{"formula": "moly disilicide", "sg": "I4/mmm", "case": "interstitial Al (Al(i))", "xc": "PBEsol on r2SCAN geometries", "remark": "not checked against measurements; may not be converged with the cell's size; it pushes an atom of Si off its site", "solution energy of Al relative to bulk Al [eV]": 5.11}
{"formula": "the reaction Al(C2H5)* + H* → Al* + C2H6* on Al/Sc-terminated Al3Sc(111)", "xc": "harmonic transition-state theory on rev-vdW-DF2", "remark": "this method missed its lab check on barriers", "log₁₀(k1/s⁻¹), forward step, per site with θ = 1 for each adsorbed reactant, T = 200 °C": -7.0, "log₁₀(k1/s⁻¹), forward step, per site with θ = 1 for each adsorbed reactant, T = 300 °C": -3.5, "log₁₀(k1/s⁻¹), forward step, per site with θ = 1 for each adsorbed reactant, T = 400 °C": -1.0, "log10 of the site-normalized backward rate constant in s⁻¹ at unit coverages, 300 °C": -2.4}
{"formula": "reaction SiF3(g) + e⁻ → SiF2⁻(g) + F(g)", "xc": "PBE0-D3(BJ)//ωB97X-D3(BJ)", "remark": "not checked against measurements", "0 K thermochemical limit for the reaction [eV]": 4.05}
{"formula": "C7H5N2 monoanion in an aqueous medium", "case": "singlet; ligand, in any protonation state: benzimidazole", "xc": "ωB97M-V/SMD//B3LYP-D4 with no outer waters", "IAO charge on the most negative donor atom [e]": -0.59}
{"formula": "pyridine adsorbed on bare NiSi(010), in the setting Pnma, whose b is the shortest axis", "case": "coverage 0.89 per nm², intact", "xc": "r2SCAN+rVV10", "remark": "the thin slab distorts; the surface is metastable, as it has a lower form", "sum of the net atomic Bader charges over the adsorbate [e]": -1.45, "change in work function on adsorption (ΔΦ) [eV]": -0.85}
{"formula": "CH3N(CH3)CH2CH2NCH2 adsorbed on Si-terminated CoSi2(111)", "xc": "detailed balance with unit sticking on r2SCAN+rVV10//rev-vdW-DF2", "remark": "the same calculation in rev-vdW-DF2 missed its lab check on binding energies", "log10 of the thermal desorption rate constant k_des in s⁻¹ at 200 °C": -3.8, "log10 of the thermal desorption rate constant k_des in s⁻¹ at 300 °C": 0.5, "log10 of the thermal desorption rate constant k_des in s⁻¹ at 400 °C": 3.4}
{"formula": "hydroxylated wurtzite ZnO(0001) (5.6 bridging OH/nm²)", "case": "C atom (in C3H9Si; bonded to 3 H and Si; one of 3 alike) of the adsorbed product of the step O-H* + SiMe3(NMe2) → O-SiMe3* + HNMe2, coverage 0.92 per nm²", "xc": "HSE06 ΔSCF on r2SCAN+rVV10 geometries", "remark": "its lab check passed, but had no case like this; the slab has an unscreened polarization field; the slab's own field lowers the top's lines by roughly 0.2 eV against the substrate's; the product may have lower forms", "BE(C 1s) relative to E_vac of the surface prior to adsorption (single-line experimental calibration) [eV]": 287.93}
{"formula": "aqueous conversion of [Co(C2H3N3)(H2O)5]²⁺ (octahedral, quartet, ligand bound by 1 ring N, protonated at ring N) to [Co(C2H3N3)(H2O)4]²⁺ (trigonal bipyramidal, quartet, ligand bound by 1 ring N, protonated at ring N)", "case": "balanced by liquid water; ligand, in any protonation state: 1,2,4-triazole", "xc": "LC-ωPBE-D3(BJ)/SMD//B3LYP-D4 with no outer waters", "remark": "not checked against measurements", "change in standard Gibbs free energy at 25 °C [kJ/mol]": 21.0}
{"formula": "transition state in the aqueous cleavage of the Ga-O bond of Ga(OH)2(H2O)-OSn(OH)3 (a cluster model of an oxide of In, Ga, Zn or Sn, such as IGZO or ITO) by OH⁻", "case": "3 further explicit waters, etchant at 1 mol/L, hydrolysis; at this point: Ga-O breaks", "xc": "B3LYP-D4/C-PCM", "Ga–O distance to the leaving group [angstrom]": 2.694, "magnitude of the unstable-mode frequency [cm-1]": 45}
{"formula": "bare Cu(111) slab", "case": "reaction [C5H7O2]* + HfCp(NMe2)3 → NMe2* + [C5H7O2]Hf(C5H5)(NMe2)2* (HfCp(NMe2)3 = (cyclopentadienyl)tris(dimethylamido)hafnium) at a full inhibitor layer of acetylacetone (enol) (bound by Hacac → C5H7O2* + ½ H2; 2.7 per nm²), less one molecule per cell,, 1.48 nm² cell, gas at 10 Pa", "xc": "transition-state theory on rev-vdW-DF2//r2SCAN+rVV10", "remark": "not checked against measurements; a product has no bond to the surface, and might desorb; an unconfirmed saddle; with estimated vibrations", "base-10 logarithm of the reverse rate coefficient in s⁻¹ at 250 °C": -2.5}
{"formula": "slab model of the orthorhombic Pca21 HfO2 (001) surface (free-standing, 2 cation layers)", "case": "polar axis c, 1×2 cell, with 1 × (O²⁻ added on the positive face and O²⁻ taken off on the negative face) per 52 Å² cell, faces named by its polarization as cut", "xc": "HSE06 on r2SCAN+rVV10 geometries", "remark": "not checked against measurements; the film left that phase as it relaxed, and what it became depends on the search; rough, as the bare film leaves this phase", "E(film with charges on its faces) − E(bare film), per charge pair [eV]": 0.110}
{"formula": "gaseous MoHF4", "case": "name: tetrafluorohydridomolybdenum", "xc": "ωB97X-D3(BJ)", "largest F–Mo–H bond angle [°]": 111}
{"formula": "non-crystalline In–Ga–Zn oxide with [In]:[Ga]:[Zn] = 2:1:1", "case": "In atom (bonded to 6 O; 2.63 Å from the defect) at interstitial H (charge -1; as H on metal; nearest metals In at 1.8 Å, Ga at 2.4 Å, In at 2.6 Å, In at 3.2 Å and Zn at 3.4 Å)", "xc": "HSE06 on r2SCAN geometries", "remark": "such values missed their lab check, which had only other elements; a learned potential made the glass; usually not the lowest form at this charge; includes a lasting rearrangement of the glass; the sign means little, as η is near 1", "¹¹⁵In NQCC (C_Q) [MHz]": 239}
{"formula": "gas-phase reaction Mg(dmap)2 + H2O → Mg(OH)(dmap) + Hdmap", "case": "dmap: 1-dimethylamino-2-propoxo", "xc": "transition-state theory on CCSD(T)//PBE0-D3(BJ)", "remark": "not checked against measurements; the saddle lies below the separated products; the reactants first form a complex; the barrier from the reactants' complex may be much higher", "log10(k_obs/s⁻¹) under pseudo-first-order conditions, 100 Pa co-reactant, 200 °C": 1.9, "log10(k_obs/s⁻¹) under pseudo-first-order conditions, 100 Pa co-reactant, 300 °C": 3.4, "log10(k_obs/s⁻¹) under pseudo-first-order conditions, 100 Pa co-reactant, 400 °C": 4.4}
{"formula": "gaseous SnH(CF3)⁺", "case": "doublet, cation of: hydrido(trifluoromethyl)tin", "xc": "ωB97X-D3(BJ)", "Sn-H internuclear distance [angstrom]": 1.726, "Sn-C internuclear distance [angstrom]": 2.307, "θ_C-Sn-H [°]": 112}
{"formula": "chromium-doped AlN, rocksalt phase, doping level 8.33% of cation sites", "case": "stress-free, one quasi-random Al44Cr4N48 cell", "xc": "LDA", "remark": "the same calculation in HSE06 missed its lab check; an electronic state is unsure", "computed Eg (counting any defect levels) [eV]": 0.6}
{"formula": "free pair of neutral phosphorus and hafnium atoms", "case": "lowest electronic state found, relative to the separate atoms", "xc": "scalar-relativistic PBE0", "remark": "not checked against measurements", "potential energy of interaction with the atoms 0.25 Å apart [eV]": 10074.5, "potential energy of interaction with the atoms 0.3 Å apart [eV]": 6390.8, "potential energy of interaction with the atoms 0.35 Å apart [eV]": 4268.3, "potential energy of interaction with the atoms 0.4 Å apart [eV]": 2964.3, "potential energy of interaction with the atoms 0.45 Å apart [eV]": 2107.7, "potential energy of interaction with the atoms 0.5 Å apart [eV]": 1518.3}
{"formula": "gas-phase electron-impact dissociative ionization e + Cu(OAc)2 → Cu(OAc)⁺ + OAc + 2e", "xc": "PBE0-D3(BJ)//ωB97X-D3(BJ)", "remark": "not checked against measurements", "0 K thermochemical limit for the reaction [eV]": 11.89}
{"formula": "red copper oxide", "sg": "Pn-3m", "case": "Mg at the Cu position (Mg(Cu)), in its lowest form at each charge", "xc": "HSE06", "remark": "not checked against measurements", "(+1/0) level relative to the valence band maximum [eV]": 1.53, "pressure derivative of the (+1/0) level position above the valence-band maximum [meV/GPa]": 10, "rate of change with pressure of EC − ET for the (+1/0) level [meV/GPa]": 13}
{"formula": "hexagonal germanium(IV) oxide", "case": "Si at the O position (Si(O))", "xc": "HSE06", "remark": "this charge state isn't settled", "shortest Si–O bond length, q = +4 [angstrom]": 1.60, "off-centre displacement of the Si atom at charge +4 [angstrom]": 1.61, "shortest Si–O bond length, q = +3 [angstrom]": 1.61, "off-centre displacement of the Si atom at charge +3 [angstrom]": 1.55, "shortest Si–O bond length, q = +2 [angstrom]": 1.58, "off-centre displacement of the Si atom at charge +2 [angstrom]": 2.35}
{"formula": "(2×1) phase of H-covered Si(001)", "case": "band of the scissor of SiH2 bonded to two Si (2 modes per cell) at the reacting site before the step H* + H* → H2(g) (with one atom from each of two neighbouring top atoms that aren't dimerised (SiH-H and SiH-H); each site atom also has an outer H), 2.4 nm² cell", "xc": "r2SCAN+rVV10", "lowest harmonic normal-mode frequency within the band [cm-1]": 902, "highest harmonic normal-mode frequency within the band [cm-1]": 921, "harmonic vibrational frequency for an electric field normal to the surface [cm-1]": 921, "harmonic vibrational frequency (E ∥ surface) [cm-1]": 902}
{"formula": "iridium", "case": "Ir vacancy (v(Ir)) diffusion, path: a nearest-neighbour hop", "xc": "PBEsol", "migration energy ΔEm [eV]": 2.78}
{"formula": "indium zinc oxide (amorphous, 1 In per 2 Zn)", "case": "In atom (bonded to 5 O; to 6 O without the defect; 3.66 Å from the defect) at an O vacancy holding two H (charge +2; as one H on metal and a hydroxyl; the missing O was bonded to 2 In and 2 Zn; nearest metals Zn at 1.9 Å, In at 2.0 Å, In at 2.3 Å, Zn at 3.0 Å and Zn at 3.5 Å)", "xc": "r2SCAN", "remark": "such values missed their lab check, which had only other elements; a learned potential made the glass", "¹¹⁵In NQCC (C_Q) [MHz]": 355, "quadrupolar asymmetry parameter ηQ": 0.64}
{"formula": "α-diarsenic tritelluride", "sg": "C2/m", "case": "Ga at the As position (Ga(As)), on the 4i site with 6 Te neighbours at a mean 2.88 Å", "xc": "DD-RSH-CAM", "remark": "a further charge may be stable; this method missed its lab check", "stable dopant charge state q (the only one) [e]": 0.00}